Calculated properties

1. calcium orthostannate (Pbam), point defect Pb_Ca, substituted fraction x = 1/8: DFT-HSE06 unit cell dimension a 5.796 Å, b-axis lattice constant 9.844 Å, unit-cell edge length c 3.269 Å, average of the 7 shortest interatomic distances from the doping site 2.559 Å, change in cell volume per atom 2.381 %